Calculations on a (11-20)-oriented film of ZrAuGa (ca. 9 Å thick, outermost gold exchanged for zinc) with r²SCAN yield an electron work function of 4.57 eV.
Calculations on P at the C position (site 2 of 2) in orthorhombic Si4C3Ge (Pmm2) (on 1 of 12 sublattice sites) with DFT-LDA yield a DOS within ~0.4 eV of EF of 0.151 states/eV per atom.
With r²SCAN, we obtain for Co at the Cr position in trigonal NaCrSe2 (P-3m1) (on 1 of 9 sublattice sites) a net magnetic moment of the simulation cell (spin only) of 24 μB and a max. atomic spin moment ms of 3.075 μB.
Calculations on Nb at the Ti position in trigonal TiRhZn (P-3m1) (on 1 of 12 sublattice sites) with r²SCAN yield an a of 4.371 angstrom, a lattice constant c of 5.265 angstrom, a mean dopant–neighbour distance over the 14 closest atoms of 2.867 angstrom and a ΔV_atom/V_atom of 0.715 %.